Simulation summary

wurtz-stannite Cu<sub>2</sub>MgSiSe<sub>4</sub> was studied in DFT-HSE06, where its computed direct gap E<sub>g</sub>^dir equals 2.10 eV. Within DFT-r2SCAN, Li6MgAl2 (Pnnm) is found to have an average volume per atom of 17.2 A^3/atom. Within DFT-r2SCAN, the (021) surface plane of InTe<sub>2</sub> (indium telluride) (Cmcm) is found to have a surface energy of 0.18 J m-2. Ca1 Eu1 Nb1 O6 Tb1 (P-1) was studied in DFT-r2SCAN, where its ΔH<sub>f</sub> equals -3.37 eV atom⁻¹. Within r2SCAN, from the optical spectrum, Ti5VCo4 (P4/mmm) is found to have a Drude plasma energy ħω_p of 3.39 eV. Within isotropic Eliashberg theory in r2SCAN, SmPtGa (Pnma) is found to have a r2SCAN superconducting transition temperature from isotropic Eliashberg theory of 1.3 K. NiAs-type PtSn was studied in DFT-r2SCAN, where its volumetric mass density equals 12.84 g/cc, its energy relative to competing phases equals -84 meV per atom, its E<sub>coh</sub> equals 5.08 eV atom⁻¹ and its DOS at the Fermi level equals 0.34 per eV per atom. When it is measured, the density is 13.18 g/cm³ (niggliite, nickeline group). Within r2SCAN+rVV10, Er1 I1 Te1 (Pmmn) (remark: 4f moments left out) is found to have a magnetic moment of 0.00 Bohr magnetons per atom. Pd<sub>2</sub>HfIn intermetallic (Fm-3m) was studied in r2SCAN, for the best-conducting or the mean polarisation (remark: above a zero of ε1 at 2.11 eV that is too damped to count), where its lowest plasmon resonance energy (max-conductivity or avg. polarization) equals 13.11 eV. Ba<sub>3</sub>ZnO<sub>4</sub> (barium zinc oxide) (R-3c) was studied in DFT-HSE06, where its average volume per atom equals 18.6 A^3/atom. The (311) surface of Fe2TiIn (Fm-3m) was studied in DFT-r2SCAN (remark: perhaps lowered by a distortion), where its surface energy equals 1.43 J m-2. Al2Ti7O15 (C2/m) was studied in DFT-r2SCAN (remark: the magnetic order is undecided), where its maximum on-site magnetic moment equals 0.40 μ_B, its spontaneous magnetization equals 0.15 T, its unsigned degree of spin polarisation at E<sub>F</sub> equals 89 % and its lowest energy among non-FM spin configurations, referenced to FM equals 2 meV per magnetic atom. Zr3TaCo8 (R3m) was studied in DFT-r2SCAN, where its maximum on-site magnetic moment equals 1.44 μ_B, its spontaneous magnetization equals 0.65 T, its unsigned degree of spin polarisation at E<sub>F</sub> equals 39 % and its lowest energy among non-FM spin configurations, referenced to FM equals 28 meV per magnetic atom. Mg<sub>2</sub>NiTa<sub>2</sub>O<sub>8</sub> (magnesium nickel tantalum oxide) (C2/m) (temperature: 300, grain: 50, mass of: Ta, mass: 45.0) was studied in Boltzmann equation in r2SCAN, with Ta's mass set to 45, where its r²SCAN BTE mode-averaged phonon linewidth normalized by frequency at 300 K with mass substitution on one element equals 2.74 %, its coherence fraction κ<sub>C</sub>/(κ<sub>P</sub> + κ<sub>C</sub>) at 300 K from r2SCAN BTE calculations with one element's mass modified equals 7.10 %, its 4-phonon to total scattering rate ratio τ<sub>4ph</sub>⁻¹/τ<sub>tot</sub>⁻¹ for heat-carrying modes with one element's mass rescaled (phonon BTE, r2SCAN, 300 K) equals 11.0 % and its mean free path Λ<sub>50</sub> at which the normalized cumulative κ<sub>lat</sub> reaches 0.5 (r²SCAN BTE, one element's mass modified, T = 300 K) equals 27.3 nm. Be1 Li2 S4 Si1 (I-4) was studied in DFT-HSE06, where its computed direct gap E<sub>g</sub>^dir equals 4.19 eV. Cl2 Li5 P1 Se4 (Amm2) was studied in rev-vdW-DF2, where its volumetric mass density equals 3.06 g/cc and its energy relative to competing phases equals 22 meV per atom. Within a fit to the RPA's screening (on r2SCAN's bands), CaBi<sub>2</sub>Te<sub>4</sub> (calcium bismuth telluride) (R-3m) is found to have an inverse range of the dielectric screening of 1.15 Å⁻¹. Within DFT-r2SCAN, Sc<sub>4</sub>Zn<sub>3</sub>Ga intermetallic (R-3m) is found to have a compression modulus of 84 GPa. Within DFT-r2SCAN, the (12-33) surface plane of Nb<sub>3</sub>W<sub>2</sub>Mo<sub>4</sub> intermetallic (P-3m1) is found to have a surface energy of 3.18 J m-2. Within ensemble Monte Carlo (on r2SCAN's valleys corrected by HSE06, with an input set by hand), Ga2SeS (P-6m2) (bands: hse06, direction: fastest, kelvin: 300, field: 20, length: 50, mass: 0.27) (remark: with an input chosen by hand) is found to have a MC-simulated electron mobility μ<sub>n</sub> along the applied field of 190 cm²/(V s). Within DFT-HSE06, Sr<sub>3</sub>Ga<sub>3</sub>N<sub>5</sub> (strontium gallium nitride) (C2/c) is found to have a computed direct gap E<sub>g</sub>^dir of 2.45 eV. Within DFT-PBEsol, PtAg3 (Pm-3m) is found to have a line resistivity at 8 nm linewidth and 300 K (square cross-section, spin-orbit effects included) of 15.4 μΩ-cm. Within DFT-r2SCAN, LiGaGe (lithium gallium germanide) (P6<sub>3</sub>mc) is found to have a ΔH<sub>f</sub> of -0.32 eV atom⁻¹. TlY<sub>5</sub>Te<sub>4</sub> (thallium yttrium telluride) (I4/m) was studied in DFT-PBEsol, where its electron-phonon resistivity ρ<sub>e</sub>-ph at 300 K in the lowest-resistivity direction (SOC included) equals 37.26 μΩ-cm, its anisotropy of the resistivity tensor (largest/smallest eigenvalue) with spin-orbit effects equals 1.25, its ρ<sub>ph</sub>(77 K) from Ziman's formula (SOC included) equals 8.24 μΩ-cm, its temperature coefficient of the phonon-limited resistivity at 300 K with spin-orbit coupling equals 0.349 % per K, its τ<sub>Drude</sub> (300 K, SOC) equals 10.7 fs and its ħω_p (PBEsol+SOC) equals 3.27 eV.